Computed values

Compound  Space group  System  Functional  Remark  Result
low-density a-InGaZnO4 (ρ = 5.53 g/cm³)  -  O atom (of a hydroxyl; neighbours In at 2.13 Å (which has 4 O), In at 2.25 Å (6 O), In at 2.40 Å (6 O); H at 0.978 Å; 0.98 Å from the defect) at an O vacancy holding two H (charge +2; as one H on metal and a hydroxyl; the missing O was bonded to 2 In and 2 Zn; nearest metals In at 1.9 Å, In at 2.1 Å, Zn at 2.4 Å, Zn at 3.1 Å and Ga at 3.6 Å)  LAK ΔSCF on r2SCAN geometries  a learned potential made the glass; without the cell's charged background, about 0.2 eV higher per unit of positive charge  O 1s core-level shift (CLS) from the mean O binding energy in the pristine film 1.88 eV
quartz (silica)  P3221, No. 154  native oxygen interstitial (O_i), charge -1, spin 1/2, about C1 symmetry, nucleus: Si with 5 O at 1.64 to 1.80 Å, 1.7 Å from the atom with the most spin  HSE06  the isotropic part lacks core polarization  ²⁹Si A-tensor principal component of least magnitude 48.3 MHz; intermediate-magnitude principal value of the ²⁹Si hyperfine tensor 52.4 MHz; largest-magnitude principal component of A(²⁹Si) 54.9 MHz
complex formation in water (C2H3O3⁻ + [Ru(H2O)6]³⁺ ⇌ [Ru(C2H3O3)(H2O)4]²⁺ + 2 H2O)  -  ligand, in any protonation state: glycolate  ωB97M-V/C-PCM//B3LYP-D4 with no outer waters  the same calculation in ωB97M-V/SMD missed its lab check  log K for binding at 25 °C 21.8
initially bare Si0.5Ge0.5(100), with buckled dimers (p(2×2)), after adsorbing 0.8 HF per nm²  -  removal of one surface atom as GeH(g), surface area of 1.23 nm² per cell  HSE06//r2SCAN+rVV10  not checked against measurements; an upper bound; one random arrangement of the alloy  ΔE_rem (minimum over sites found, any ligands supplied by the surface) 5.44 eV
scandium trialuminide (Al3Sc)  Pm-3m, No. 221  titanium diffusing by the vacancy mechanism, Al-site substitutional–vacancy pair, vacancy also on the Al site  RPBE on r2SCAN geometries  the same calculation in r2SCAN missed its lab check; an upper bound  activation energy of diffusion at a fixed vacancy concentration 1.05 eV
vacancy of Se beside a vacancy of Se across the layer in free-standing monolayer 2H-MoSe2  -  -  r2SCAN+rVV10  such values missed their lab check  ε(0/−) − Ev 1.30 eV; Ec − ε(0/−) 0.27 eV; absolute (0/-1) transition level (vacuum level = 0) -4.28 eV
silicon (Si)  -  hafnium interstitial defect (Hf_i), charge +1, spin 3/2, about Td symmetry, nucleus: Si with 4 Si at 2.36 Å, 8.06 Å from the atom with the most spin, mean of 24 alike  PBEsol on HSE06 geometries  -  local spin population from Voronoi analysis 0.006 electrons
the gas-phase oxidative addition Ru(C6H6) + NH3 → RuH(C6H6)(NH2)  -  -  PW6B95-D3(BJ)//ωB97X-D3(BJ) (ωB97X-V for some structures)  the same calculation in ωB97M-V missed its lab check on activation energies  enthalpy barrier at 298 K with respect to the free reactants on the singlet potential energy surface 24.7 kJ/mol
clean Cu(111) versus hydroxylated monoclinic ZrO2(-111) with bridging OH at 4.5 per nm²  -  initial uptake of HfCl4 after the inhibitor acetylacetone (enol) (100 Pa; a layer with a one-molecule gap in each cell wherever it stays), precursor gas at 10 Pa  transition-state theory on optB88-vdW//r2SCAN+rVV10 (no better than guessing on published processes)  r2SCAN+rVV10 missed its lab check on sticking probabilities; first steps on ideal surfaces, not a film's selectivity; the limits are for a further step that takes 1 s or no time; this approach missed its lab check on selectivity; uptake on Cu(111) may be too high; uptake on ZrO2 may be too high  lower bound on the uptake rate on Cu(111) relative to that on ZrO2 at 150 °C, as log10 -8.1; lower bound on the uptake rate on Cu(111) relative to that on ZrO2 at 250 °C, as log10 -9.6; lower bound on the uptake rate on Cu(111) relative to that on ZrO2 at 350 °C, as log10 -10.6; upper limit of the common logarithm of the uptake rate on Cu(111) divided by that on ZrO2, 150 °C 0.0; upper limit of the common logarithm of the uptake rate on Cu(111) divided by that on ZrO2, 250 °C 0.0; upper limit of the common logarithm of the uptake rate on Cu(111) divided by that on ZrO2, 350 °C 0.0
ferroelectric Pca2_1 HfO2(111) film sandwiched between Ru(0001) electrodes under short-circuit conditions  -  6 cation planes thick, hcp Ru strained to fit the film, abrupt single-domain model, polarization counted from cubic fluorite, planes counted from the interface that the polarization points away from  r2SCAN+rVV10  not checked against measurements  out-of-plane component of the cation–anion relative polar displacement for cation layer 1 0.16 Å; out-of-plane component of the cation–anion relative polar displacement for cation layer 2 0.18 Å; out-of-plane component of the cation–anion relative polar displacement for cation layer 3 0.18 Å; out-of-plane component of the cation–anion relative polar displacement for cation layer 4 0.18 Å; out-of-plane component of the cation–anion relative polar displacement for cation layer 5 0.18 Å; out-of-plane component of the cation–anion relative polar displacement for cation layer 6 0.23 Å
two-atom system of uncharged Cd and Sn in free space  -  lowest state found, head-on (180° c.m. scattering), c.m. energies  scalar-relativistic Hartree-Fock  not checked against measurements  internuclear separation at closest approach for E = 1000 eV 0.723 Å; internuclear separation at closest approach for E = 3000 eV 0.522 Å
amorphous In-Ga-Zn-O (In:Ga:Zn = 2:1:1)  -  O atom (bonded to 3 In and 1 Ga; 2.66 Å from the defect) at interstitial H (charge -1; as a hydroxyl; nearest metals Ga at 2.4 Å, In at 2.7 Å, In at 2.9 Å, Zn at 2.9 Å and In at 3.1 Å)  HSE06 on r2SCAN geometries  such values missed their lab check; a learned potential made the glass; the structure isn't a minimum in HSE06; it may ionize in a larger cell; metals trap two of the electrons, and in HSE06 such forms are almost never as stable as charge +1; includes a lasting rearrangement of the glass  ¹⁷O quadrupole coupling constant (C_Q) -2.81 MHz